Q: What does r2SCAN+rVV10 give for potassium barium bismuth oxide (K4Ba3Bi7O21) (R3, rhombohedral)?
A: The mass density is 7.34 g/cm³, the E_compound − E_competing phases is -6 meV per atom, the cohesive energy (E_coh) is 4.20 eV per atom and the D(EF) is 0.06 per eV per atom.

Task: estimate the DFT (r2SCAN) result for KNaSrHgSbAs (Pmc21).
Answer: mass density 5.14 g/cm³, E_compound − E_competing phases 1 meV per atom and cohesive energy (E_coh) 2.37 eV per atom

Q: What does r2SCAN+U give for cesium nickel cobalt oxide (CsNi2CoO6) (P-31m, trigonal)?
A: The mass density is 4.71 g/cm³ and the E_compound − E_competing phases is -33 meV per atom.

Task: estimate the DFT (r2SCAN) result for MoRu6Al5 intermetallic (Immm, orthorhombic).
Answer: mass density 8.58 g/cm³, E_compound − E_competing phases -3 meV per atom, cohesive energy (E_coh) 5.78 eV per atom and D(EF) 0.38 per eV per atom

Q: What does DFT (r2SCAN) give for RbKTiMoN4 (Pca21)?
A: The mass density is 3.82 g/cm³, the E_compound − E_competing phases is -22 meV per atom and the cohesive energy (E_coh) is 4.80 eV per atom.

Task: estimate the DFT (r2SCAN) result for cesium bismuth antimonide (Cs2BiSb) (P212121, orthorhombic).
Answer: mass density 4.95 g/cm³, E_compound − E_competing phases -1 meV per atom and cohesive energy (E_coh) 2.12 eV per atom

Q: What does r2SCAN+rVV10 give for hafnium telluride (Hf2Te3) (R-3, rhombohedral)?
A: The mass density is 8.91 g/cm³, the E_compound − E_competing phases is 11 meV per atom, the cohesive energy (E_coh) is 5.08 eV per atom and the D(EF) is 0.37 per eV per atom.

Task: estimate the DFT (r2SCAN) result for scandium tantalum boride (Sc5Ta2B12) (P2/m, monoclinic).
Answer: mass density 6.05 g/cm³, E_compound − E_competing phases 15 meV per atom, cohesive energy (E_coh) 6.70 eV per atom and D(EF) 0.25 per eV per atom

Task: estimate the r2SCAN+rVV10 result for terbium iron chromium oxide (Tb4FeCr3O12) (P21/c, monoclinic).
Answer: mass density 7.88 g/cm³ and E_compound − E_competing phases 1 meV per atom

Q: What does r2SCAN+rVV10 give for CrS3Si (P-31m, trigonal)?
A: The mass density is 3.05 g/cm³, the E_compound − E_competing phases is 33 meV per atom and the cohesive energy (E_coh) is 4.38 eV per atom.

Task: estimate the DFT (r2SCAN) result for Zr3BN (Cmcm).
Answer: mass density 6.60 g/cm³, E_compound − E_competing phases 74 meV per atom, cohesive energy (E_coh) 6.68 eV per atom and D(EF) 0.54 per eV per atom

Task: estimate the r2SCAN+rVV10 result for AsB11Si2 (Cm, monoclinic).
Answer: mass density 3.02 g/cm³ and cohesive energy (E_coh) 6.00 eV per atom

Q: What does DFT (r2SCAN) give for anti-ThCr2Si2-type BiLa2O2?
A: The mass density is 7.29 g/cm³, the E_compound − E_competing phases is -102 meV per atom, the cohesive energy (E_coh) is 6.09 eV per atom and the D(EF) is 0.15 per eV per atom.

Task: estimate the DFT (r2SCAN) result for Mn2Al3 intermetallic (I4/mmm, tetragonal).
Answer: mass density 4.46 g/cm³, E_compound − E_competing phases 35 meV per atom, cohesive energy (E_coh) 3.71 eV per atom and D(EF) 0.34 per eV per atom

Task: estimate the DFT (r2SCAN) result for LiAlO2 (lithium aluminate) (I41/amd, tetragonal).
Answer: mass density 3.53 g/cm³, E_compound − E_competing phases 32 meV per atom and cohesive energy (E_coh) 5.65 eV per atom
Experiment gives it a density of 3.51 g/cm³ (δ).

Task: estimate the r2SCAN+rVV10 result for rubidium potassium indium antimonide (RbK2InSb2) (Ibam, orthorhombic) (without spin polarization).
Answer: mass density 3.52 g/cm³ and cohesive energy (E_coh) 2.36 eV per atom